We ran PBEsol on Mg2AsP7 in P1 (-1% biaxial strain in the (001) plane) and found that its lowest optical phonon at the zone centre (negative if imaginary) is 112.8 cm⁻¹.
We ran PET-MAD-S 1.6 (machine-learned potential) on Ta7Pt in I4/mmm (-1.5% uniaxial strain along [100]) and found that its volume is 17.5 Å³ per atom.
We ran PBEsol on Cs4Na4PoTe3 in I4mm, no. 107 and found that its bulk modulus is 16 GPa.
When PdIn2 in I4/mcm, no. 140 is calculated with optB88-vdW, the formation energy is -0.37 eV per atom.
We ran r2SCAN+D3(BJ)-ATM on alpha-CO in P213, no. 198 (at 1 GPa) and found that its calculated band gap is 6.23 eV.
When WNb2C3 in Amm2 is calculated with LDA, the density of states within about 0.2 eV of the Fermi level is 0.633 states/eV per atom.
We ran HSE06 on ordered Cd0.5Hg0.5Te in Pmc21, no. 26 and found that its formation energy is -0.43 eV per atom.
When PbBi2SnO6 in R3, no. 146 is calculated with r2SCAN (remark: without LO-TO splitting), the highest zone-center phonon is 574 cm⁻¹.